Computed values

Calculations on the (11-20) surface of AlBP<sub>2</sub> (R3m, rhombohedral) (8.8 Å film) with DFT (PBEsol) yield a ⟨d<sub>NN</sub>⟩ of 2.044 angstrom, a separation of the film's two opposite outermost atomic planes of 7.905 angstrom and a minimum atomic pair distance r<sub>min</sub> of 1.933 angstrom.

Calculations on the (001) surface of MnS2 (Pa-3) (5.5 Å film) with DFT (PBE) yield a ⟨d<sub>NN</sub>⟩ of 2.241 angstrom, a separation of the film's two opposite outermost atomic planes of 4.334 angstrom and a minimum atomic pair distance r<sub>min</sub> of 2.232 angstrom.

With DFT (PBEsol), we obtain for a thin (110)-oriented layer of AuHf<sub>2</sub> (about 9 Å thick, with Cd for the outermost Au) a ⟨d<sub>NN</sub>⟩ of 2.870 angstrom and a separation between a replacement atom and the closest atom in the rest of the thin film of 3.010 angstrom.

With PBE+D3(BJ), we obtain for a 2D sheet of BiSbSeTe<sub>2</sub> (C2/m, monoclinic) (1 layer) a ⟨d<sub>NN</sub>⟩ of 2.997 angstrom, a thickness d from the bottommost to the topmost atom of 7.220 angstrom, a cell length a of 4.217 angstrom and a b lattice parameter of 7.319 angstrom.

Calculations on a 2D sheet of Cd<sub>2</sub>Cl<sub>3</sub>I<sub>5</sub>Mg<sub>2</sub> with DFT (PBEsol) yield a ⟨d<sub>NN</sub>⟩ of 2.734 angstrom, a thickness d from the bottommost to the topmost atom of 3.561 angstrom, a cell length a of 7.931 angstrom, a b lattice parameter of 13.99 angstrom, an average distance d<sub>avg</sub> from Cl to the 3 nearest atoms of 2.622 angstrom and an average distance d<sub>avg</sub> from I to the 3 nearest atoms of 2.921 angstrom.

Calculations on the (11-20) surface of Ge<sub>2</sub>SeSnTe<sub>2</sub> (P3m1, trigonal) (6.3 Å film) with DFT (PBEsol) yield a ⟨d<sub>NN</sub>⟩ of 2.652 angstrom, a separation of the film's two opposite outermost atomic planes of 4.336 angstrom and a minimum atomic pair distance r<sub>min</sub> of 2.361 angstrom.

Calculations on the (11-20) surface of CuPt-ordered AsIn<sub>2</sub>Sb (4.5 Å film) with DFT (PBEsol) yield a ⟨d<sub>NN</sub>⟩ of 2.647 angstrom, a separation of the film's two opposite outermost atomic planes of 3.094 angstrom and a minimum atomic pair distance r<sub>min</sub> of 2.593 angstrom.

With r2SCAN meta-GGA, we obtain for the (001) surface of C<sub>3</sub>Ta<sub>2</sub>Ti (Immm, orthorhombic) (9.3 Å film) a ⟨d<sub>NN</sub>⟩ of 2.155 angstrom, a separation of the film's two opposite outermost atomic planes of 7.814 angstrom and a minimum atomic pair distance r<sub>min</sub> of 2.092 angstrom.

Calculations on the (11-20) surface of Al<sub>2</sub>AsSb (P3m1, trigonal) (8.4 Å film) with DFT (PBEsol) yield a ⟨d<sub>NN</sub>⟩ of 2.492 angstrom, a separation of the film's two opposite outermost atomic planes of 7.225 angstrom and a minimum atomic pair distance r<sub>min</sub> of 2.419 angstrom.

With DFT (PBE), we obtain for the (110) surface of PbSn4Te5 (I4/mmm) (9.7 Å film) a ⟨d<sub>NN</sub>⟩ of 3.132 angstrom, a separation of the film's two opposite outermost atomic planes of 6.496 angstrom and a minimum atomic pair distance r<sub>min</sub> of 3.072 angstrom.

With PBE+D3(BJ), we obtain for a 2D sheet of CdSbSe<sub>3</sub> (C2/m, monoclinic) (2 layers) (remark: doubtful: the cells may differ in a second way, such as a distortion that only some of them made, so their differences needn't come from the stated change) a ⟨d<sub>NN</sub>⟩ of 2.582 angstrom, a thickness d from the bottommost to the topmost atom of 10.52 angstrom and an average interlayer spacing of 6.643 angstrom.

Calculations on a 2D sheet of AlCuI<sub>4</sub> (C2/m, monoclinic) (3 layers) with PBE+D3(BJ) yield a ⟨d<sub>NN</sub>⟩ of 2.752 angstrom, a thickness d from the bottommost to the topmost atom of 16.62 angstrom and an average interlayer spacing of 6.627 angstrom.

Calculations on the (100) surface of Si2CGe (P-4m2) (12.2 Å film) with DFT (PBEsol) yield a ⟨d<sub>NN</sub>⟩ of 2.052 angstrom, a separation of the film's two opposite outermost atomic planes of 12.01 angstrom and a minimum atomic pair distance r<sub>min</sub> of 1.833 angstrom.

With DFT (PBE), we obtain for the (111) surface of fluorite-type AuGa<sub>2</sub> (14.3 Å film) a ⟨d<sub>NN</sub>⟩ of 2.678 angstrom, a separation of the film's two opposite outermost atomic planes of 12.41 angstrom and a minimum atomic pair distance r<sub>min</sub> of 2.658 angstrom.

Calculations on the HfNbO4(101) surface (P4/mmm) (8.7-Å-thick slab) with DFT (PBE) yield a ⟨d<sub>NN</sub>⟩ of 2.134 angstrom, a separation of the film's two opposite outermost atomic planes of 7.349 angstrom and a minimum atomic pair distance r<sub>min</sub> of 2.067 angstrom.

With DFT (PBEsol), we obtain for the (010) surface of brookite titanium(IV) oxide (Pbca, orthorhombic) (4.6 Å film) a ⟨d<sub>NN</sub>⟩ of 1.823 angstrom, a separation of the film's two opposite outermost atomic planes of 3.916 angstrom and a minimum atomic pair distance r<sub>min</sub> of 1.807 angstrom.

Calculations on the (010) surface of CsK<sub>4</sub> (C2/m, monoclinic) (11.0 Å film) with DFT-LDA yield a ⟨d<sub>NN</sub>⟩ of 4.376 angstrom, a separation of the film's two opposite outermost atomic planes of 7.882 angstrom and a minimum atomic pair distance r<sub>min</sub> of 4.290 angstrom.

With r2SCAN meta-GGA, we obtain for the (11-20) surface of RuPt (P-6m2) (8.2 Å film) a ⟨d<sub>NN</sub>⟩ of 2.579 angstrom, a separation of the film's two opposite outermost atomic planes of 6.787 angstrom and a minimum atomic pair distance r<sub>min</sub> of 2.475 angstrom.

Calculations on a 2D sheet of berndtite (stannic sulfide) (P-3m1, trigonal) (2 layers) with PBE+D3(BJ) yield a ⟨d<sub>NN</sub>⟩ of 2.585 angstrom, a thickness d from the bottommost to the topmost atom of 8.784 angstrom and an average interlayer spacing of 5.818 angstrom.

Calculations on the (11-20) surface of CdMgS<sub>4</sub>Zn<sub>2</sub> (P3m1, trigonal) (3.9 Å film) with DFT (PBEsol) yield a ⟨d<sub>NN</sub>⟩ of 2.303 angstrom, a separation of the film's two opposite outermost atomic planes of 2.565 angstrom and a minimum atomic pair distance r<sub>min</sub> of 2.243 angstrom.

With DFT (PBE), we obtain for the (11-20) surface of In2AlP2As (P3m1) (6.2 Å film) a ⟨d<sub>NN</sub>⟩ of 2.477 angstrom, a separation of the film's two opposite outermost atomic planes of 4.960 angstrom and a minimum atomic pair distance r<sub>min</sub> of 2.331 angstrom.

With DFT (PBE), we obtain for the (10-11) surface of α-zirconium (4.9 Å film) (remark: doubtful: the cells may differ in a second way, such as a distortion that only some of them made, so their differences needn't come from the stated change) a ⟨d<sub>NN</sub>⟩ of 2.878 angstrom, a separation of the film's two opposite outermost atomic planes of 2.171 angstrom and a minimum atomic pair distance r<sub>min</sub> of 2.878 angstrom.

With DFT-LDA, we obtain for the (110) surface of rock-salt hafnium(IV) carbide (8.1 Å film) a ⟨d<sub>NN</sub>⟩ of 2.217 angstrom, a separation of the film's two opposite outermost atomic planes of 6.362 angstrom and a minimum atomic pair distance r<sub>min</sub> of 2.161 angstrom.

With DFT (PBE), we obtain for the (10-10) surface of C<sub>2</sub>SiZr (P6<sub>3</sub>mc, hexagonal) (8.8 Å film) a ⟨d<sub>NN</sub>⟩ of 1.952 angstrom, a separation of the film's two opposite outermost atomic planes of 8.091 angstrom and a minimum atomic pair distance r<sub>min</sub> of 1.788 angstrom.